First-principles data

Within r²SCAN+rVV10, the (111) surface of PrCuGe2 (Cmcm) is found to have a work function φ of 3.69 eV.
the (201) orthorhombic Ca3Pd6Bi5 surface (Pmmn) was studied in r²SCAN, where its work function φ equals 4.07 eV.
the (0001) hexagonal Zr2NbAlB8 surface (P6/mmm) was studied in r²SCAN, where its work function φ equals 4.73 eV.
Within r²SCAN, the (11-26) rhombohedral Fe8Ga surface (R-3) is found to have a work function φ of 4.07 eV.